Co₂Mo [No. 227], -2.4% isotropic strain within the (001) plane; PET-OMat-S (machine-learned potential); volume per atom: 12 A^3/atom
NiCo₃Fe₄ [No. 65], -1.5% equibiaxial strain in (001), other strain components zero; LDA; magnetic moment: 2.0 μB/atom
TiPbO₂Te [No. 99]; SevenNet-l3i5 (machine-learned potential); wavenumber of the lowest-lying optical phonon at the Brillouin zone centre (negative if imaginary): 52.98 cm⁻¹
Fe₄CrLi₅O₁₀ [No. 166]; PBE+U; lattice parameter a: 2.977 Å; unit-cell parameter c: 73.18 Å
Sn₃ZnO₄ [No. 107]; PBE+D3(BJ) (remark: doubtful: the cell is unstable against strain in DFT); elastic stiffness coefficient c11: 162.9 GPa; elastic stiffness coefficient c12: -0.06 GPa; elastic stiffness coefficient c13: 9.74 GPa; elastic stiffness coefficient c33: 35.45 GPa; elastic stiffness coefficient c44: 4.49 GPa
Ni₂SmSi₃ [No. 191]; PET-OMat-S (machine-learned potential); Hill-averaged shear modulus GH: 68.16 GPa; Young's modulus (Voigt–Reuss–Hill average): 174.2 GPa; elastic stiffness coefficient c11: 217.7 GPa; elastic stiffness coefficient c12: 101.6 GPa; elastic stiffness coefficient c13: 60.14 GPa; elastic stiffness coefficient c33: 296.8 GPa
TaHgPb₃P₄ [No. 215], external pressure of 8 GPa; PBEsol; lattice parameter a: 6.078 Å; mass density: 8.335 g cm⁻³; average nearest-neighbor distance: 2.530 Å; mean distance d_avg of the 4 nearest atoms from the Ta site: 2.309 Å
TaY₃O₇ [No. 20]; r2SCAN; calculated band gap: 4.0 eV
ordered Na₁.₅Li₁.₅Sb [No. 156]; PBE; conduction-band effective mass: 0.12 mₑ
Cr2FeRuN [P4/mmm], at 3 GPa; LDA (VWN); density of states N(E) averaged over approximately EF ± 0.2 eV: 1.174 states/eV per atom
ordered Cd₀.₅Hg₀.₅Br₂ [No. 115]; LDA; formation energy from the elements: -0.9 eV per atom
ordered In₀.₅Al₀.₅N [No. 8], under uniaxial strain of +3.6% in the [010] direction; PBE; volume per atom: 13 A^3/atom